Simulation summary

- InAlAsSb (R3m), -1% uniaxial strain along [0001]: PET-OMAD-S (machine-learned potential) softest optical mode frequency at q = 0 (negative if unstable) 42.35 cm^-1
- antifluorite potassium selenide (Fm-3m, no. 225), +3% biaxial strain in the (001) plane, other dimensions held: DFT-PBEsol softest optical mode frequency at q = 0 (negative if unstable) 106.1 cm^-1, mean clamped-ion dielectric constant 3.356, zero-frequency electronic refractive index (directional average) 1.832, extraordinary minus ordinary refractive index -0.001
- wurtzite gallium(III) arsenide, -0.75% biaxial strain in the (0001) plane: Tersoff (force field) softest optical mode frequency at q = 0 (negative if unstable) 93.54 cm^-1
- Au2ScGaSe4 (P-3m1): SevenNet-0 (machine-learned potential) softest optical mode frequency at q = 0 (negative if unstable) 10.20 cm^-1
- Hg₄ZnS₅ (I-4m2, no. 119): PET-MAD-S 1.6 (machine-learned potential) softest optical mode frequency at q = 0 (negative if unstable) 19.76 cm^-1
- SnGe₂Si₃N₈ (Pm, no. 6), +1% uniaxial strain along [001]: DFT-PBE softest optical mode frequency at q = 0 (negative if unstable) 88.25 cm^-1, mean clamped-ion dielectric constant 5.001, zero-frequency electronic refractive index (directional average) 2.236
- Si₂CGe (I-42d, no. 122): DFT (LDA) softest optical mode frequency at q = 0 (negative if unstable) 155.1 cm^-1
- B₂NP (P3m1, no. 156), +0.5% uniaxial strain along [1-100]: GFN1-xTB (tight binding) softest optical mode frequency at q = 0 (negative if unstable) 266.8 cm^-1
- TiNb₂N₃ (P4/mmm, no. 123): PET-OMat-S (machine-learned potential) softest optical mode frequency at q = 0 (negative if unstable) -184.3 cm^-1
- PbSi₂C₃ (Imm2, no. 44), +0.8% uniaxial strain along [010]: DFT-PBE softest optical mode frequency at q = 0 (negative if unstable) 154.3 cm^-1
- CuAu-I-type Ga₂SbAs, +2.25% shear strain between [110] and [001]: PET-MAD-S 1.6 (machine-learned potential) softest optical mode frequency at q = 0 (negative if unstable) 72.12 cm^-1
- Pb₃SnTi₂O₉ (P4/mmm, no. 123): SevenNet-l3i5 (machine-learned potential) softest optical mode frequency at q = 0 (negative if unstable) -204.1 cm^-1
- PdCoGeSi (P4mm): SevenNet-l3i5 (machine-learned potential) (remark: doubtful: it relaxed to a cell whose proportions differ from the given one's by over 8%) softest optical mode frequency at q = 0 (negative if unstable) 86.01 cm^-1
- MgLaYO₄ (I4mm, no. 107): SevenNet-0 (machine-learned potential) softest optical mode frequency at q = 0 (negative if unstable) -111.6 cm^-1
- Ga₄PAs₃ (Pmm2, no. 25), on the lattice of Al4PAs3: MACE-MPA-0 (machine-learned potential) softest optical mode frequency at q = 0 (negative if unstable) 73.74 cm^-1
- LaYAl₂O₆ (Imm2, no. 44): MACE-MPA-0 (machine-learned potential) softest optical mode frequency at q = 0 (negative if unstable) 49.89 cm^-1
- cinnabar mercuric telluride, on the lattice of CdTe: DFT-PBEsol softest optical mode frequency at q = 0 (negative if unstable) 18.73 cm^-1
- w-aluminum nitride, +0.8% uniaxial strain along [0001]: MEAM (force field) softest optical mode frequency at q = 0 (negative if unstable) 188.9 cm^-1
- wurtzite cadmium telluride: PET-OMAD-S (machine-learned potential) softest optical mode frequency at q = 0 (negative if unstable) 27.39 cm^-1
- Co₂GaAl (P4/mmm, no. 123), +3% uniaxial strain along [110]: DFT-PBEsol softest optical mode frequency at q = 0 (negative if unstable) 177.1 cm^-1
- AgWO₃ (Pm-3m, no. 221): DFT-PBE softest optical mode frequency at q = 0 (negative if unstable) 89.05 cm^-1
- zinc-blende beryllia, -1.6% biaxial strain in the (111) plane: DFT-PBE softest optical mode frequency at q = 0 (negative if unstable) 702.5 cm^-1, mean clamped-ion dielectric constant 3.100 [measured: unstrained BeO (P63mc): electronic permittivity = 2.95 (square of refractive index)]
- Mo3Ag (P2/m): PET-OMAD-S (machine-learned potential) softest optical mode frequency at q = 0 (negative if unstable) 57.55 cm^-1
- RhPtAl₂ (P4/mmm, no. 123): PET-MAD-S 1.6 (machine-learned potential) softest optical mode frequency at q = 0 (negative if unstable) 102.2 cm^-1